hydrogenated amorphous silicon carbide (SiC:H) with 42% H (modelled as Si40C44H60), reaction Si-Si + HF → Si-F + H-Si of one molecule with one Si-Si bond, at one 2.48 Å bond picked as typical, with the attacked Si bonded to 3 C and 1 Si, and the leaving Si to 3 C and 1 Si at angles of 99°, 107° and 110° to the bond / r2SCAN on r2SCAN+rVV10 geometries (remark: not checked against measurements; the glass is a bond-switching model) / ΔE(free molecule + empty glass → pre-reaction complex) -0.27 eV
Si₃₆N₂₂C₂₈H₅₄ model of a-SiCN:H at 39 at% H, reaction Si-H + HBr → Si-Br + H2 of one molecule with one Si-H bond, at one 1.47 Å bond picked as typical, with the attacked Si bonded to 1 H and 3 N, and the leaving H to 1 Si / r2SCAN+rVV10 (remark: not checked against measurements; the glass is a bond-switching model) / ΔE(free molecule + empty glass → pre-reaction complex) -0.52 eV
porous methylated silica glass (SiCOH) containing two CH3 groups per three Si (modeled by Si₂₇C₁₈O₄₅H₅₄), reaction Si-O + H2O → Si-OH + H-O of one molecule with one Si-O bond, at one 1.63 Å bond picked for a low product, with the attacked Si bonded to 3 O and 1 C, and the leaving O to 2 Si at an angle of 160° to the bond / r2SCAN+rVV10 (remark: not checked against measurements; the glass is a bond-switching model) / ΔE(free molecule + empty glass → pre-reaction complex) -0.28 eV